Simulation summary

With r2SCAN+rVV10, we obtain for the Pd₄Pt₂Au₃Bi (112) surface in Imm2, no. 44 a surface energy per unit area of 1.71 J/m^2.
Calculations on CsRu₂Sb₂ in I4/mmm, no. 139 with r²SCAN yield an elastic shear modulus of 17 GPa and an E of 44 GPa.
With r2SCAN, against HSE06's band edges, we obtain for Ag vacancy in AgNb3O8 in C2/c an acceptor ionization energy of 0.49 eV and an ionisation energy of the defect's deepest level with respect to the closer band edge of 0.49 eV.
With r²SCAN, we obtain for Pd₃Pt₃GeSb₂ in P-62m, no. 189 an atomic volume of 17.1 Å3/atom.
Calculations on Fe₂CoAs in F-43m, no. 216 with r²SCAN yield an elastic shear modulus of 76 GPa and an E of 201 GPa.
With r²SCAN, we obtain for the Pd₃PbSn₅ (100) surface in P4/nmm, no. 129 a workfunction of 4.37 eV.
With HSE, we obtain for Ga₃AlSbAs₃ in P3m1, no. 156 a calculated Eg (direct) of 0.60 eV and a calculated SOC-corrected band gap of 0.36 eV.
With r²SCAN, we obtain for Na₈Mg₉Al₆SiP₁₆ in P1, no. 1 an elastic shear modulus of 29 GPa and an E of 72 GPa.
With r²SCAN, we obtain for Mo₅TcGe₆Si₆ in P2/c, no. 13 an elastic shear modulus of 158 GPa and an E of 373 GPa.
Calculations on NiGaSb in R-3m, no. 166 with r²SCAN yield a formation enthalpy of -0.19 eV atom⁻¹.
With r²SCAN, we obtain for TiCrC₂ in P2₁/m, no. 11 (remark: the magnetic order is undecided) a net magnetic moment μ of 0.00 μB/atom.
Calculations on Cu2Zn2Ge3I12 in P-1 with r2SCAN+rVV10 yield a formation enthalpy of -0.39 eV atom⁻¹.
Calculations on La₅Ge₄ in Pnma, no. 62 with r²SCAN yield a ρ of 6.27 g/cc, an energy relative to competing phases of 13 meV per atom, a cohesive energy per atom of 4.86 eV atom⁻¹ and a total DOS at the Fermi energy of 0.29 per eV per atom.
Calculations on ZnInAl₄As₅Te in Pmc2₁, no. 26 with r²SCAN yield an elastic shear modulus of 37 GPa and an E of 93 GPa.
With r²SCAN, we obtain for NaCuSnTeSe in Pnma, no. 62 an atomic volume of 25.5 Å3/atom.
With r²SCAN, we obtain for NaCoMnO4 in Pmmn an atomic volume of 10.9 Å3/atom.
Calculations on the Co₂PdO₄ (0001) surface in P-3m1, no. 164 with RPBE yield a Cl adsorption energy (RPBE) of 1.55 eV.
With HSE, we obtain for InAlS3 in Cc a calculated band gap Eg of 2.82 eV.
With r²SCAN, we obtain for orthorhombic ZnSnN2 in Pna21 a bulk modulus of 151 GPa.
With r²SCAN, we obtain for Fe₄SiSb in P4/mmm, no. 123 a net magnetic moment μ of 0.00 μB/atom.
Calculations on Li₂V₄O₁₁ in C2/m, no. 12 with r2SCAN+U+rVV10 yield a ρ of 2.57 g/cc.
With HSE06+D3, we obtain for CdClF in R-3m, no. 166 a formation enthalpy of -1.80 eV atom⁻¹.
Calculations on Li3Cu3MgTe4 in R3m with r2SCAN+rVV10 yield a formation enthalpy of -0.66 eV atom⁻¹.
With r²SCAN, we obtain for fcc iron a calculated band gap Eg of 0.00 eV. In the lab, it shows a band gap of 0 eV (gamma, metallic, no gap).